Simulation summary

1. Cr<sub>2</sub>GaC MAX phase, cobalt on the chromium site, 1/16 substitution: r2SCAN (remark: doubtful: the cell isn't fully relaxed) energy of substitution -1.01 eV
2. Ti10Ge3Si3 in Amm2, As substituting for Si (site 2 of 2), 1 in 6: r2SCAN D(E) averaged from about 0.4 eV below to about 0.4 eV above E<sub>F</sub> 0.672 states/eV per atom
3. Ta4Rh in I4/m, (110) surface, 15.1 Å film: HSE06 work function Φ 4.05 eV
4. Ba<sub>4</sub>AgIn in P4/mmm, #123: PET-OMat-S (machine-learned potential) C<sub>44</sub> 5.74 GPa, Voigt-Reuss-Hill Poisson ratio ν<sub>VRH</sub> 0.293, polycrystalline P-wave velocity 2.194 km s⁻¹, shear sound speed (polycrystalline) 1.187 km s⁻¹, Debye temperature derived from elastic moduli 109.8 K
5. Rh<sub>9</sub>BiP<sub>5</sub> in P2, #3, dopants on mutually distant sites: HSE06 D(E) averaged from about 0.4 eV below to about 0.4 eV above E<sub>F</sub> 0.304 states/eV per atom
6. MgZr<sub>2</sub>Pt<sub>2</sub> in P4/mbm, #127, neutral vacant magnesium site, 30 atoms/cell: r2SCAN D(E) averaged from about 0.4 eV below to about 0.4 eV above E<sub>F</sub> 0.618 states/eV per atom
7. Ti<sub>2</sub>Te<sub>2</sub>P in R-3m, #166, two-dimensional structure, 1-layer slab: r²SCAN+D3(BJ) D(E) averaged from about 0.2 eV below to about 0.2 eV above E<sub>F</sub> 0.395 states/eV per atom
8. CaMg2Zn9 in C2/m, (100) surface, 8.5 Å film: PET-MAD-S 1.6 (machine-learned potential) specific surface energy 1.08 J m-2
9. SrAgCu<sub>2</sub>Sb<sub>2</sub> in P-3m1, #164, (10-10) surface plane, film thickness 3.8 Å: HSE06 (remark: doubtful: it includes the strain energy of another functional's geometry) specific surface energy 0.74 J m-2
10. AgCuIn<sub>2</sub>Se<sub>4</sub> in I-42m, #121, antimony on the selenium site, 1/16 substitution: PBEsol+D3(BJ) (remark: doubtful: it includes the strain energy of another functional's geometry) energy of substitution 1.35 eV
11. In<sub>4</sub>N<sub>3</sub>As in P3m1, #156, (11-20) surface plane, film thickness 7.3 Å: HISS calculated E<sub>g</sub> 0.93 eV
12. Ta<sub>3</sub>Ru in Pm-3n, #223: r²SCAN-L D(E) averaged from about 0.4 eV below to about 0.4 eV above E<sub>F</sub> 0.626 states/eV per atom
13. V<sub>3</sub>Rh<sub>2</sub>Pt in P4/mmm, #123, (110) surface plane, film thickness 7.6 Å: OFR2 D(E) averaged from about 0.2 eV below to about 0.2 eV above E<sub>F</sub> 1.262 states/eV per atom
14. CdZn<sub>3</sub>S<sub>4</sub> in R3m, #160, (11-20) surface plane, film thickness 5.8 Å: r2SCAN specific surface energy 0.49 J m-2
15. theta-Al<sub>2</sub>O<sub>3</sub>, germanium on the aluminum site (4-fold site), 1/24 substitution: LDA (remark: doubtful: it includes the strain energy of another functional's geometry) energy of substitution 5.87 eV
16. ZnVO<sub>3</sub> in Cmcm, #63: TM formation energy per atom -1.99 eV/atom